DFT results

According to PBEsol on HSE06 geometries, Mg_Si in Si (charge -1, spin 1/2, about C3v symmetry, nucleus: Si with 4 Si at 2.35 to 2.36 Å, 3.65 Å from the atom with the most spin, mean of 3 alike) (remark: the isotropic part lacks core polarization) has an isotropic HFCC of ²⁹Si of -16.9 MHz and an anisotropic ²⁹Si hyperfine constant b (A∥ = a + 2b) of -4.19 MHz.